* δ-Al3Ni2 in P-3m1, No. 164, Si dopant on a Ni site, 1/18 substitution: N12 substitution energy 1.23 eV
* LaTiNbO6 in C2, F substituting for O (site 2 of 6), 1 in 24: HSE06 substitution energy 0.00 eV
* La2Ni3CuAs4 in P-4m2, No. 115, Au dopant on a Cu site, 1/4 substitution: HSE06 (remark: doubtful: it includes the strain energy of another functional's geometry) substitution energy 0.54 eV
* MoSn2 in I4/mcm, No. 140, Al dopant on a Sn site, 1/16 substitution: LDA substitution energy 0.16 eV
* LaPt4Ga6 in P-6m2, No. 187, Pd dopant on a Pt site (8-fold site), 1/12 substitution: r2SCAN substitution energy 0.44 eV
* Ta2VSi2 in P4/mbm, No. 127, Cr dopant on a vanadium site, 1/6 substitution: r2SCAN (remark: doubtful: the cells may be in different spin or electronic states, so their differences needn't come from the stated change) substitution energy 0.51 eV
* RbZnInAs2 in C2/m, No. 12, Cu dopant on a Zn site, 1/6 substitution: N12 (remark: doubtful: it includes the strain energy of another functional's geometry) substitution energy 0.59 eV
* InSn3 in I4/mmm, No. 139, Ge dopant on an In site, 1/8 substitution: GAM substitution energy 0.32 eV
* Hf4In2BN in P-3m1, No. 164, Zn dopant on an In site, 1/8 substitution: PET-OMat-S (machine-learned potential) substitution energy 0.53 eV
* Ni2VPO7 in Cm, No. 8, Pd dopant on a Ni site, 1/6 substitution: r2SCAN (remark: doubtful: a missing or small moment may come from starting with too little spin, or none) substitution energy 2.27 eV
* Th5Pb3 in P63/mcm, Zr substituting for Th (8-fold site), 1 in 20: PET-OMat-S (machine-learned potential) substitution energy 0.11 eV
* CaScAuSe3 in P2_1/m, No. 11, In dopant on a Ca site, 1/4 substitution: vdW-DF-cx (remark: doubtful: it includes the strain energy of another functional's geometry) substitution energy 3.83 eV
* Cu7Ge in Fm-3m, No. 225, Sb dopant on a Ge site, 1/4 substitution: MS1 (remark: doubtful: it includes the strain energy of another functional's geometry) substitution energy 0.62 eV
* Y2ScIn3Se6 in C2/m, No. 12, Tl dopant on an In site (site 2 of 2), 1/12 substitution: r2SCAN+rVV10 substitution energy -0.40 eV
* HfZrAsP in P-3m1, No. 164, Ti dopant on a Hf site, 1/8 substitution: MS-PBEl (remark: doubtful: it includes the strain energy of another functional's geometry) substitution energy 0.31 eV
* Ti3TaAl4 in C2/m, No. 12, Ga dopant on an Al site (site 1 of 2), 1/16 substitution: r2SCAN+SOC substitution energy -0.08 eV